Computed values

Al(N(CH3)2)Cl2(ads) on gamma-TiAl(110) (Al-terminated) by r²SCAN+rVV10//rev-vdW-DF2 (remark: the same calculation in rev-vdW-DF2 missed its lab check; the slab's lower magnetic state isn't used) => adsorbate binding energy (negative = attractive) -2.61 eV, formation energy relative to Al(s), CH4(g), NH3(g), HCl(g) and H2(g) -2.99 eV
ZnInGaO4 [R3m], As on In's site, ordered model, neutral, 1e20 defects/cm³ by HSE06 (partly with r²SCAN force constants) + T-matrix and Boltzmann transport (remark: the same calculation in r2SCAN missed its lab check; the real, disordered material conducts heat much less well) => lattice thermal conductivity perpendicular to the c axis at room temperature 23.1 W/mK, κph(300 K) along c 17.6 W/mK
NiSi2 [#225], C substituting for Ni in an off-center position by r2SCAN meta-GGA (remark: the real crystal may never be dilute in its defects) => Ω_rel (supercell size: 192 sites) 0.6 Å³, separation between the defect atom and its nearest Si neighbour 1.82 Å, C defect-atom offset from the site center, Δr 1.04 Å, Q_Bader(C), defect atom -2.66 e
gaseous CrO2(OH)2⁺, doublet, cation of: dihydroxodioxochromium by ωB97X-D3(BJ) => highest Hirshfeld spin population ρ_spin of an individual monatomic O ligand on the central Cr 0.95, Hirshfeld spin population ρs of each hydroxo group 0.00
CH2CCCCH2* → CH2CCCCH* + H* on Co/Si-terminated CoSi2(110) by harmonic transition-state theory on r²SCAN+rVV10//rev-vdW-DF2 (remark: the same calculation in rev-vdW-DF2 missed its lab check on barriers) => log10 of the forward rate constant in s⁻¹ at 200 °C 8.0, log10 of the forward rate constant in s⁻¹ at 300 °C 8.8, log10 of the forward rate constant in s⁻¹ at 400 °C 9.4, log₁₀(k_−1/s⁻¹), reverse step, per site with θ = 1 for each reacting adsorbate, T = 300 °C 8.4, log10 of the probability of reaction per surface impingement from the gas at 300 °C 0.0
Cp/Ru(10-15), 1.35 nm² surface supercell by rev-vdW-DF2 (remark: a forced packing, past saturation) => Φ at 5.2 adsorbates per nm² 4.13 eV, mean Bader partial charge summed over each adsorbate, at 5.2 adsorbates per square nanometer -0.45 e
TiN(111) with a complete O monolayer at the would-be N positions and 1/3 ML of H bound to O, surface O atom (bonded to 3 Ti, and to In of the adsorbate; level with the adsorbate-free surface's top heavy atom) beside intact adsorbed InMe3, surface coverage 1.08 nm⁻² by PBEsol ΔSCF on r²SCAN+rVV10 geometries (remark: its lab check passed, but had no case like this; an idealized termination) => O 1s core-electron binding energy (CEBE) from EF on a scale anchored to one measured line 530.61 eV
the gas-phase protolysis MoO2Cl2 + N2H4 → MoO2(NH2NH)Cl + HCl by transition-state theory with Eckart tunneling on PBE0-D3(BJ)//ωB97X-D3(BJ) (remark: the same calculation in ωB97M-V missed its lab check on rates) => log10 of the high-pressure-limit rate constant (cm³ molecule⁻¹ s⁻¹) at 100 °C -16.6, log10 of the high-pressure-limit rate constant (cm³ molecule⁻¹ s⁻¹) at 200 °C -16.2, log10 of the high-pressure-limit rate constant (cm³ molecule⁻¹ s⁻¹) at 300 °C -16.0, log10 of the high-pressure-limit rate constant (cm³ molecule⁻¹ s⁻¹) at 400 °C -15.8
Hf5Al3 [#193] by RPBE//rev-vdW-DF2 (remark: has imaginary modes) => harmonic formation enthalpy at 298 K -0.297 eV/atom
RhAl(110) (Al/Rh termination) with an N,N'-dimethylacetamidinate adlayer, 1.77 nm² cell, Me-amd: N,N'-dimethylacetamidinate by rev-vdW-DF2 (remark: not checked against measurements) => coverage-dependent average formation energy per adsorbate, θ = 4.0 nm⁻², relative to CH4, NH3 and H2 in the gas phase 3.65 eV
Si2N2O [Cmc21], interstitial H, charge 0, spin 1/2, about Cs symmetry, nucleus: Si with 1 O at 1.62 Å and 3 N at 1.72 to 1.73 Å, 2.87 Å from the atom with the most spin, mean of 2 alike by HSE06 hybrid DFT (remark: this charge is never the stable one; the isotropic part lacks core polarization) => isotropic hyperfine constant a(²⁹Si) -1.31 MHz, axial component b of the ²⁹Si hyperfine tensor (A∥ = a + 2b) -0.53 MHz
pristine W(110), reaction [S]* + MoCl5 → Cl* + [S]MoCl4* at a full inhibitor layer of benzenethiol (bound by PhSH → C6H5* + S* + ½ H2; 2.0 per nm²), 1.48 nm² supercell, gas pressure 10 Pa by transition-state theory on optB88-vdW//r²SCAN+rVV10 (remark: not checked against measurements; from a constrained structure, not a true saddle; the product can fall back, so it assumes a further step that takes 1 s; with estimated vibrations) => lg(r_net / s⁻¹) per site, competing pathways excluded, T = 250 °C 2.2, lg(r_net / s⁻¹) per site, competing pathways excluded, T = 400 °C 0.0, lg(r_net / s⁻¹) per site, competing pathways excluded, T = 550 °C -2.7
hydrogen-passivated silicon (001) 2×1 surface with one buried C atom just under the reaction site, reaction SiH4(g) + H* → SiH3* + H2(g) (exchange with a surface group; the molecule's Si atom gives one of its own H atoms to the leaving group, and takes the surface's) at a surface Si atom, surface cell area 2.36 nm² by transition-state theory on RPBE//r²SCAN+rVV10 (remark: not checked against measurements) => log10 r (r in s⁻¹ per free site), from the gas phase at 1 Torr and 400 °C -13.2, log10 r (r in s⁻¹ per free site), from the gas phase at 1 Torr and 600 °C -8.9, log10 r (r in s⁻¹ per free site), from the gas phase at 1 Torr and 800 °C -6.2, log10 r (r in s⁻¹ per free site), from the gas phase at 1 Torr and 1000 °C -4.3
antipolar orthorhombic Pbca HfO2 with a silicon cation fraction of 6.25%, coherent with the (111) plane of the polar phase at +3% biaxial strain, in its own most stable orientation, one SQS supercell (Hf30Si2O64) by r²SCAN+rVV10 => Bader charge of Si (average) 3.27 e, Bader charge of Hf (average) 2.73 e, Bader charge of O (average) -1.38 e
an O vacancy with added NH near the interface of amorphous HfO2 on amorphous In2O3, 1.0 Å into the amorphous HfO2 from interface 1 by HISS (remark: one site in one model; a lower structure may be missing; not checked against measurements) => energy gained on binding a free NH radical with the Fermi level at the bottom of the amorphous In2O3 conduction band 4.13 eV
the reaction cyclo[CH2CH2CH2CHCH]* → cyclo[CH2CH2CHCHCH]* + H* on Ir(211) by RPBE//rev-vdW-DF2 (remark: not checked against measurements) => energy of reaction with all species adsorbed separately -0.54 eV